{"compound": "ZrNbWAl9", "space_group": "Fmm2", "method": "PET-OMAD-S (machine-learned potential)", "Voigt–Reuss–Hill shear modulus [GPa]": 71.60, "E_VRH [GPa]": 179.1, "Poisson's ratio (Voigt–Reuss–Hill average)": 0.251, "longitudinal wave velocity of the polycrystalline aggregate [km/s]": 6.335, "vt (polycrystal) [km/s]": 3.655, "Debye temperature ΘD from the average sound velocity [K]": 481.8}
{"compound": "Ru3WO8", "space_group": "Immm", "method": "vdW-DF2", "electronic DOS in a window of about ±0.4 eV centered on the Fermi energy [states/eV per atom]": 0.485}
{"compound": "Li2CdSnTe4", "space_group": "I-4", "method": "r2SCAN meta-GGA", "volume per atom [Å³/atom]": 33}
{"compound": "Ta4V2C3", "space_group": "P3m1", "method": "PET-OMAD-S (machine-learned potential)", "bulk modulus B0 [GPa]": 226}
{"compound": "Na2InPS4", "space_group": "I-42m", "method": "HSE06 hybrid DFT", "calculated band-gap energy [eV]": 3.1}
{"compound": "MnBeZn2O4", "space_group": "I-42m", "system": "-2.4% uniaxial strain along [110]", "method": "HSE06 hybrid DFT", "volume per atom [Å³/atom]": 11}
{"compound": "KTlO2", "space_group": "P-3m1", "system": "on the lattice of KInO2", "method": "SCAN0", "calculated minimum direct band gap [eV]": 3.410}
{"compound": "RbGeSbI6", "space_group": "P312", "method": "r2SCAN meta-GGA", "average high-frequency dielectric constant": 4.675, "zero-frequency electronic refractive index (directional average)": 2.162}
{"compound": "Mg2IrCu3", "space_group": "R-3m", "method": "DFT (PBEsol)", "heat of formation [eV atom⁻¹]": -0.2}
{"compound": "Ba2NiCu", "space_group": "Amm2", "method": "MACE-MPA-0 (machine-learned potential)", "remark": "doubtful: it relaxed to a cell whose proportions differ from the given one's by over 8%", "lowest zone-center optical phonon frequency (negative if imaginary) [1/cm]": 48.70}
{"compound": "Mg2Zn2STe2Se", "space_group": "Pm", "method": "r2SCAN meta-GGA", "density [g/cm³]": 4.231, "mean nearest-neighbor separation [Å]": 2.501, "length of lattice vector a [Å]": 7.343, "unit cell dimension b [Å]": 4.223, "length of lattice vector c [Å]": 7.353, "conventional unit-cell parameter β [degrees]": 110.1}
{"compound": "Ba3Y", "space_group": "Pmm2", "method": "DFT-LDA", "electronic DOS in a window of about ±0.2 eV centered on the Fermi energy [states/eV per atom]": 1.595}
{"compound": "Sc2TeS", "space_group": "R3m", "system": "+2% biaxial strain in the (11-20) plane, other dimensions held", "method": "PET-OMat-S (machine-learned potential)", "lowest zone-center optical phonon frequency (negative if imaginary) [1/cm]": 125.1}
{"compound": "V4TiC4", "space_group": "I4/m", "method": "HSE06 hybrid DFT", "heat of formation [eV atom⁻¹]": -0.8}
{"compound": "In3GaN2As2", "space_group": "Cmm2", "method": "N12", "calculated band-gap energy [eV]": 0.0}
{"compound": "MnGa2Sn6", "space_group": "P-62m", "method": "DFT (PBEsol)", "remark": "not the ground state", "heat of formation [eV atom⁻¹]": 0.0}